DFT results

Calculations on Cs3AuGe4 [#59] with LDA (remark: doubtful: it includes the strain energy of another functional's geometry) yield an enthalpy of formation of -0.3 eV/atom.

With HSE06, we obtain for LiSO3F [#12] a calculated band gap of 8.2 eV.

Calculations on Hf4Ti4Al15Ga [#44] (close dopant pair) with PBEsol yield an average DOS within approximately ±0.4 eV of the Fermi level of 0.431 states/eV per atom and a pair interaction energy E_int (negative values indicate attraction) of 0.037 eV.

With HISS, we obtain for a neutral vacant Rh site in YRhBi2 [#129] (calculated in a cell of 32 atoms) an average DOS within approximately ±0.4 eV of the Fermi level of 0.478 states/eV per atom.

Calculations on EuRhAl4Si2 [#123] with HSE06 yield an average DOS within approximately ±0.4 eV of the Fermi level of 0.196 states/eV per atom, a spin polarization P close to the Fermi level of 5.82 % and a largest single-site spin moment (m_max) of 6.918 μ_B.

With r²SCAN+rVV10, we obtain for Rh incorporated on the Co sublattice in Nb3Co [#223] (on 1 of 8 sublattice sites) a substitution energy of -1.2 eV.

Calculations on Li2PdI6 [P-31m] with r²SCAN+D3(BJ) yield an enthalpy of formation of -0.9 eV/atom.

With HISS, we obtain for Si5Ge3Sn2 [Imm2] a calculated largest energy gap near the Fermi level of 0.768 eV and a calculated energy separation between the highest filled and lowest empty states of 0.768 eV.

Calculations on a (110) film of GaN (about 8 Å thick, with In for the outermost Ga) with r2SCAN yield a fraction of incident light absorbed by the unsupported film at 589 nm of 8.678 % and a fraction of incident light absorbed by the unsupported film at 193 nm of 16.56 %.

With PBEsol, we obtain for AgAuSn [#216] a V/N of 22 A^3/atom.

Calculations on the (10-10) face of La4AsTe3 [#166] (film thickness 3.8 Å) with r2SCAN yield a surface formation energy of 0.9 J m-2.

With r²SCAN-L, we obtain for a neutral vacant Te site (next to 2 Sn and 1 Zr) in ZrSnTe4 [#74] (24 atoms per supercell, pure elements as reference) (remark: doubtful: it includes the strain energy of another functional's geometry) an energy of formation of 0.5 eV.

Calculations on the (100) face of BaRh2GaAs [#107] (film thickness 8.4 Å) with HISS yield an average DOS within approximately ±0.2 eV of the Fermi level of 0.375 states/eV per atom.

With HSE06, we obtain for Sn incorporated on the Al sublattice (11-fold site) in epsilon-Fe5Al8 (on 1 of 16 sublattice sites) (remark: doubtful: it includes the strain energy of another functional's geometry) a substitution energy of 1.1 eV.

With rev-vdW-DF2, we obtain for As incorporated on the Se sublattice (site 4 of 4) in NbMoS2Se2 [#6] (on 1 of 8 sublattice sites) (remark: doubtful: it includes the strain energy of another functional's geometry) a substitution energy of 1.6 eV.

With r2SCAN, we obtain for Li substituting for Si in BaSi2 [P4332] (1 in 32) an a-axis lattice constant of 6.750 Å, an average distance from the impurity site to the 3 nearest atoms of 2.545 Å and a ΔV/V (per-atom volumes) of 0.587 %.

With r2SCAN, we obtain for Sb substituting for Se (next to 3 Cu and 1 Si) in Cu2SiSe3 [Imm2] (1 in 15) an average DOS within approximately ±0.4 eV of the Fermi level of 0.188 states/eV per atom.

With PBEsol, we obtain for Sc2AgCd [#51] a V/N of 20 A^3/atom.

With r²SCAN+D3(BJ), we obtain for In8Se5S3 [#8] a directionally averaged hole effective mass (harmonic mean) of 0.264 m0 and a formation energy referenced to the R-3m phases of InS and InSe of 3.078 meV per atom.

With HSE06, we obtain for a neutral Ca-on-Sr antisite in SrCaCuGe2Si [Fmmm] (24-atom cell) an average DOS within approximately ±0.4 eV of the Fermi level of 0.158 states/eV per atom.

With MS-B86bl, we obtain for the (11-20) face of Sr2PtAl [#160] (film thickness 4.3 Å) (remark: doubtful: it includes the strain energy of another functional's geometry) a surface formation energy of 0.6 J m-2.

With HSE06+D3(BJ), we obtain for TaHf2S4Se2 [#8] an enthalpy of formation of -1.4 eV/atom.

Calculations on the (001) face of Mg2Zr2Zn [#139] (film thickness 10.3 Å) with r²SCAN+D3(BJ) yield an average DOS within approximately ±0.2 eV of the Fermi level of 0.671 states/eV per atom.

With r²SCAN+D3(BJ)+SOC, we obtain for a neutral Pt vacancy (next to 6 Ag and 6 Pt) in Pt3Ag2 [R-3m] (35-atom cell, Pt-rich) (remark: doubtful: it includes the strain energy of another functional's geometry) an energy of formation of 1.9 eV.

With HSE06, we obtain for Ga incorporated on the Co sublattice in Ba2CoZnN [#123] (on 1 of 6 sublattice sites) a substitution energy of -0.4 eV.

Calculations on Pd substituting for Sb (site 2 of 2) in hexagonal GeSb4Te7 [P-3m1] (1 in 16) with MS-B86bl (remark: doubtful: it includes the strain energy of another functional's geometry) yield a substitution energy of 0.3 eV.

With WC, we obtain for the (100) face of RbCaCl3 [#127] (film thickness 3.7 Å) a surface formation energy of 0.3 J m-2.

Calculations on a sheet of Hf5S6Se4 [C2/m] (1 layer) with optB88-vdW yield a conduction band minimum below the vacuum level of 5.2 eV.

With r2SCAN, we obtain for Fe substituting for Co in VCo3 [Pm-3m] (1 in 24) (remark: doubtful: the cells may be in different spin or electronic states, so their differences needn't come from the stated change) an a-axis lattice constant of 3.518 Å, an average distance from the impurity site to the 12 nearest atoms of 2.504 Å and a ΔV/V (per-atom volumes) of 3.683 %.

Calculations on an isolated sheet of BSe [#42] (1-layer-thick film) with revTPSS yield a conduction band minimum below the vacuum level of 3.0 eV.

Calculations on a neutral Cr antisite on the Sn site in CrPd6Sn [#123] (32 atoms per supercell, pure elements as reference) with PBEsol yield an energy of formation of 1.9 eV.

Calculations on a neutral vacant Nb site (site 3 of 4) in Nb4MoS10 [#160] (45 atoms per supercell, pure elements as reference) with rev-vdW-DF2 (remark: doubtful: it includes the strain energy of another functional's geometry) yield an energy of formation of 5.6 eV.